Calculated properties

crystal & system & theory & remark & relaxation volume ΔV$_{rel}$ [Å^3] & lower bound over defect orientations of the formation energy change per unit tensile biaxial strain in the (001) plane [meV/%] & maximum dE_f/dε over defect orientations for biaxial tensile strain in the (001) plane [meV/%] & minimum ∂E$_{form}$/∂ε over orientations, uniaxial tension along [100] with lateral relaxation [meV/%] & dE_f/dε for uniaxial stress ∥ [100] (ε > 0 in tension, max. over orientations) [meV/%] \\
\hline
L12 Al$_3$Sc & substitutional rhodium on the aluminum site (Rh$_{Al}$) & DFT (PBEsol) & not checked against measurements & -3.1 & 2 & 41 & 1 & 32 \\